{"formula": "BeGaAlTe4", "sg": "I-4", "xc": "r2SCAN+rVV10", "energy of formation [eV/atom]": -0.46}
{"formula": "TaCrSi", "sg": "Pnma", "xc": "r2SCAN", "energy of formation [eV/atom]": -0.45}
{"formula": "La2C", "sg": "R-3m", "xc": "r2SCAN", "energy of formation [eV/atom]": -0.22}
{"formula": "LaHfTa5Mo3", "sg": "P4/nmm", "xc": "r2SCAN", "energy of formation [eV/atom]": -0.09}
{"formula": "NaTl2PO4", "sg": "P21/m", "xc": "r2SCAN", "energy of formation [eV/atom]": -1.90}
{"formula": "ScAg2Al", "sg": "Fm-3m", "xc": "PBE", "energy of formation [eV/atom]": -0.34}
{"formula": "Li4Ba3As4", "sg": "Immm", "xc": "r2SCAN+rVV10", "energy of formation [eV/atom]": -1.13}
{"formula": "Na2CdO2", "sg": "I4/mmm", "xc": "r2SCAN+rVV10", "energy of formation [eV/atom]": -1.29}
{"formula": "KTbF4", "sg": "I41/amd", "xc": "r2SCAN", "energy of formation [eV/atom]": -4.01}
{"formula": "La", "sg": "P6/mmm", "xc": "PBE", "energy of formation [eV/atom]": 0.03}
{"formula": "Lu3Pd", "sg": "Pnma", "xc": "r2SCAN", "energy of formation [eV/atom]": -0.48}
{"formula": "Ba2Sc3Rh9", "sg": "P4/mmm", "xc": "r2SCAN", "energy of formation [eV/atom]": -0.29}
{"formula": "Cs2CaH4", "sg": "I4/mmm", "xc": "r2SCAN", "energy of formation [eV/atom]": -0.45}
{"formula": "Sr2SiSe4", "sg": "Pnma", "xc": "r2SCAN+rVV10", "energy of formation [eV/atom]": -1.58}
{"formula": "RbMgGaF6", "sg": "F-43m", "xc": "r2SCAN", "energy of formation [eV/atom]": -3.25}
{"formula": "Ni3AgGe", "sg": "P-3", "xc": "r2SCAN+rVV10", "energy of formation [eV/atom]": -0.17}
{"formula": "VOs2Be", "sg": "Fm-3m", "xc": "r2SCAN", "energy of formation [eV/atom]": -0.31}
{"formula": "RhInSn", "sg": "F-43m", "xc": "r2SCAN", "energy of formation [eV/atom]": -0.41}
{"formula": "Sr3Ca3(BO3)4", "sg": "R32", "xc": "r2SCAN", "energy of formation [eV/atom]": -3.11}
{"formula": "Hf2CuSi6", "sg": "Cmmm", "xc": "r2SCAN", "energy of formation [eV/atom]": -0.25}
{"formula": "KNi4Se2", "sg": "Cmmm", "xc": "PBE", "energy of formation [eV/atom]": -0.35}
{"formula": "HfGeTe", "sg": "P4/nmm", "xc": "r2SCAN+rVV10", "energy of formation [eV/atom]": -0.78}
{"formula": "Mg2Ir", "sg": "Pnma", "xc": "r2SCAN", "energy of formation [eV/atom]": -0.32}
{"formula": "GdNiBC", "sg": "P4/nmm", "xc": "r2SCAN", "energy of formation [eV/atom]": -0.54}
{"formula": "CaY2O4", "sg": "Fd-3m", "xc": "r2SCAN", "energy of formation [eV/atom]": -3.63}
{"formula": "CrOCl2", "sg": "Immm", "xc": "r2SCAN+U+rVV10", "energy of formation [eV/atom]": -1.39}
{"formula": "CuScSe2", "sg": "P63mc", "xc": "r2SCAN", "energy of formation [eV/atom]": -1.28}
{"formula": "TaNbC2", "sg": "I41/amd", "xc": "r2SCAN", "energy of formation [eV/atom]": -0.67}
{"formula": "NdMgSnSb", "sg": "P4/nmm", "xc": "r2SCAN+rVV10", "energy of formation [eV/atom]": -0.76}
{"formula": "CuV2O6", "sg": "P-1", "xc": "r2SCAN+U", "energy of formation [eV/atom]": -2.00}
{"formula": "Zn2GeO4", "sg": "I-42d", "xc": "r2SCAN", "energy of formation [eV/atom]": -1.74}
{"formula": "TiPt2H", "sg": "I-4m2", "xc": "r2SCAN", "energy of formation [eV/atom]": -0.53}